Computed values

r2SCAN ΔSCF predicts that an O atom (neighbours Ga at 1.84 Å (which has 4 O), Zn at 1.95 Å (4 O), Ga at 1.96 Å (5 O); 2.96 Å from the defect) at an O vacancy (charge 0; the missing O was bonded to 1 In, 1 Ga and 2 Zn; nearest metals In at 1.4 Å, Zn at 1.8 Å, Zn at 2.6 Å, Ga at 3.0 Å and Ga at 3.6 Å) in amorphous 3:1:2 indium-gallium-zinc oxide (remark: not checked against measurements; a learned potential made the glass) has an O 1s core-level binding energy shift relative to the O average in the defect-free film of 0.25 eV.
r2SCAN predicts that the lithium–hydrogen complex (Li$_{Zn}$–H$_{i}$) in InGaZnO$_4$ [P2/m, monoclinic] (Ga and Zn ordered in rows, charge 0, C1 symmetry, local vibrational mode: the 2nd highest of 3, a bend or wag of H across its bond to O) has a proportion of the vibrational mode's kinetic energy localised on the hydrogen of the defect of 0.94 and a proportion of the vibrational mode's kinetic energy localised on the lithium of the defect of 0.03.